DFT results

When a defect pair of silicon substituting for hafnium and an interstitial hydrogen atom ($\mathrm{Si_{Hf}}$–$\mathrm{H_{i}}$) in ordered Hf$_{0.5}$Zr$_{0.5}$O$_{2}$ [Pc] (polar orthorhombic phase, Hf and Zr in alternate (001) planes, charge 0, spin 1/2, about C1 symmetry, nucleus: Zr with 7 O at 2.09 to 2.31 Å, 3.3 Å from the atom with the most spin) is calculated with hybrid DFT (HSE06) (remark: this charge is never the stable one; the isotropic part is numerically unsure by about 3 MHz; the isotropic part lacks core polarization), the ⁹¹Zr hyperfine interaction tensor eigenvalue closest to zero is -4.22 MHz, the ⁹¹Zr principal hyperfine coupling constant of intermediate magnitude is -4.41 MHz and the A(⁹¹Zr) principal value (largest in magnitude) is -6.66 MHz. When a defect pair of nitrogen substituting for oxygen and an interstitial fluorine atom ($\mathrm{N_{O}}$–$\mathrm{F_{i}}$) in baddeleyite (zirconia) (charge -1, spin 1/2, on the O site with 3 Zr at a mean 2.09 Å, about C1 symmetry, nucleus: Zr with 6 O at 2.05 to 2.32 Å and 1 N at 2.18 Å, 2.18 Å from the atom with the most spin) is calculated with hybrid DFT (HSE06) (remark: this charge is never the stable one; the isotropic part is numerically unsure by about 3 MHz; the isotropic part lacks core polarization), the ⁹¹Zr hyperfine interaction tensor eigenvalue closest to zero is 8.59 MHz, the ⁹¹Zr principal hyperfine coupling constant of intermediate magnitude is 9.02 MHz and the A(⁹¹Zr) principal value (largest in magnitude) is 10.2 MHz.